| Compound | Space group | Theory | Volume [Å³/atom] |
|---|---|---|---|
| triclinic Cu12Hg5InSn5BSe18S6 | P1, #1 | r²SCANh | 23.0 |
| Ca5Cu6PbP6 | P-31m | r2SCAN | 18.7 |